[r2SCAN] 3C-SiC [F-43m], O migration by the vacancy mechanism, path: the lowest for long-range travel, on C's site, paired with a vacancy of C, charge +2 (remark: not checked against measurements): activation barrier for hopping = 4.94 eV